Q: What does r²SCAN give for AuO$_2$Rh in R-3m, no. 166?
A: The calculated energy band gap is 0.67 eV.

Task: estimate the HSE12s result for a freestanding sheet of S$_2$Si (two layers, turned 180°, S over S).
Answer: calculated energy band gap 2.21 eV

Q: What does LDA give for Hf2CrZn in P4/mmm?
A: The calculated energy band gap is 0.00 eV.

Q: What does HISS+SOC give for Ir$_2$PdPt$_2$V in Cm, no. 8 (2 + 2 superlattice)?
A: The calculated energy band gap is 0.00 eV.

Q: What does PBEsol+D3 give for Ag$_2$GaInO$_4$ in P2/m, no. 10 (1 + 1 superlattice)?
A: The calculated energy band gap is 0.32 eV.

Q: What does HSE06 give for Ta3W3Au2 in R32 (1 + 1 superlattice)?
A: The calculated energy band gap is 0.00 eV.

Q: What does r2SCAN+SOC give for Mn2FeGa in P4/mmm?
A: The calculated energy band gap is 0.00 eV.

Task: estimate the HSE06 result for GdKSe$_2$ in R-3m, no. 166 (remark: doubtful: the k-points may have missed a band edge, or a crossing of bands).
Answer: calculated energy band gap 2.56 eV